Computed values

| formula | symmetry | functional | bulk modulus K [GPa] |
|---|---|---|---|
| aluminum thiophosphate | I-4, No. 82 | GGA-PBEsol | 24 |